DFT results

SnGaInLa (space group Pmmm)
functional: DFT-r2SCAN
colour CIELAB (L*): 88
colour CIELAB (a*): 0.00
colour CIELAB (b*): 5
colour CIELAB (C*): 5

D022 Pd3Nb
functional: DFT-r2SCAN
states at the Fermi level per eV per atom of its element (Nb 4d): 1.06
states at the Fermi level per eV per atom of its element (Pd 4d): 0.16

Ba3F8 (space group Cm)
functional: DFT-r2SCAN
formation energy: -3.36 eV/atom

Rb4Y3ScTe8 (space group R-3m)
functional: r²SCAN+rVV10
band centre from the valence band top (filled shells, Te 5s): -10.13 eV
electrons per atom (filled shells, Te 5p): 4.9
band centre from the valence band top (filled shells, Te 5p): -1.76 eV

In2Ni4LaCa2 (space group C2/m)
functional: DFT-r2SCAN
interband ε2 (3 eV): 8.8
interband ε2 (5 eV): 4.4

Ru4Ti3Zr (space group Pmmm), 99Ru Mössbauer effect
functional: DFT-r2SCAN
mean isomer shift against Ru metal: 0.00 mm/s

Ga5Au2Mg4 (space group P2/m)
functional: DFT-r2SCAN
absorption of a small sphere in water (400 to 700 nm): 10 μm²/μm³
absorption of a small sphere in water (700 to 1350 nm): 1.6 μm²/μm³

Pt6HfSb (space group P4/mmm)
functional: DFT-r2SCAN
electrons per atom (filled shells, Sb 5p): 3.2
band centre from the Fermi level (filled shells, Sb 5p): -5.81 eV

AgRh2Ca3 (space group P4/mmm)
functional: DFT-r2SCAN
permittivity at 633 nm (ε1): -10
permittivity at 633 nm (ε2): 11

Ti3Ru2Ag (space group P4/mmm)
functional: DFT-r2SCAN
mean Bader charge (Ti): 1.38 e
mean Bader charge (Ru): -1.57 e
mean Bader charge (Ag): -1.01 e

L10 IrV (space group P4/mmm)
functional: DFT-r2SCAN
elastic constant (C11): 521 GPa
elastic constant (C12): 86.9 GPa
elastic constant (C13): 204 GPa
elastic constant (C33): 448 GPa
elastic constant (C44): 164 GPa
elastic constant (C66): 72.3 GPa

C7H16N2O4S (space group P-1)
functional: r²SCAN+rVV10
nearest neighbours (H–O): 0.98 Å
nearest neighbours (H–N): 1.05 Å
nearest neighbours (C–H): 1.09 Å
nearest neighbours (C–N): 1.43 Å
nearest neighbours (O–S): 1.46 Å